Computed values

MnCo2Al5 [I4/mmm] / PET-OMat-S (machine-learned potential) / bulk modulus 130 GPa
Co2MnPd [P4/nmm, tetragonal] / PET-OMat-S (machine-learned potential) / bulk modulus 152 GPa
Fe6IrSi [R-3m, rhombohedral] / GGA-PBEsol / bulk modulus 211 GPa
ordered Ba0.5Ca0.5O [P4/mmm, tetragonal] / r2SCAN meta-GGA / bulk modulus 89 GPa
Ca7Bi3O2 [I4/mmm, tetragonal] / HSE06 hybrid DFT / bulk modulus 43 GPa
K2ZrCl4Br2 [I4/m, tetragonal] / GGA-PBEsol / bulk modulus 11 GPa
EuRuAs [P4/nmm, tetragonal] / rVV10 / bulk modulus 73 GPa
Hf3ZrC3N [Amm2, orthorhombic] / PET-MAD-S 1.6 (machine-learned potential) / bulk modulus 219 GPa
CoPt3 [P4/mmm] / EAM (force field) / bulk modulus 264 GPa
Ti2HfMoC4 [C2/m, monoclinic] / GGA-PBEsol / bulk modulus 284 GPa
Mn5Ge2 [C2/c, monoclinic] / PET-OMat-S (machine-learned potential) / bulk modulus 111 GPa
Nb3TiO8 [Pmmm, orthorhombic] / MACE-MPA-0 (machine-learned potential) / bulk modulus 218 GPa
CaTaNO2 [P4/mmm, tetragonal] / DFT-LDA / bulk modulus 226 GPa
LiFeSe2 [P63mc, hexagonal] / SevenNet-0 (machine-learned potential) / bulk modulus 56 GPa
Hf8Ru3Zn [P4/mmm, tetragonal] / r2SCAN meta-GGA / bulk modulus 145 GPa
Mn3ZnGe2 [P6/mmm, hexagonal] / SevenNet-0 (machine-learned potential) / bulk modulus 71 GPa
Pt10PbGe [Pmmm, orthorhombic], using the Pt10SnPb cell parameters / r2SCAN meta-GGA / bulk modulus 195 GPa
MnCu7 [I4/mmm, tetragonal] / MACE-MPA-0 (machine-learned potential) / bulk modulus 132 GPa
CoPt4Ni2Cu [P4mm, tetragonal] / PET-OMat-S (machine-learned potential) / bulk modulus 196 GPa
TaAg5 [P-62m, hexagonal] / EAM (force field) / bulk modulus 99 GPa
MgMnRhPt [F-43m, cubic] / r2SCAN meta-GGA / bulk modulus 154 GPa
Ga4AlPN6 [R3] / r2SCAN meta-GGA / bulk modulus 180 GPa
Y2PdZn [P4/mmm, tetragonal] / SevenNet-l3i5 (machine-learned potential) / bulk modulus 75 GPa
Sc3Ti3FeBiSb [P-62c, hexagonal] / SevenNet-0 (machine-learned potential) / bulk modulus 69 GPa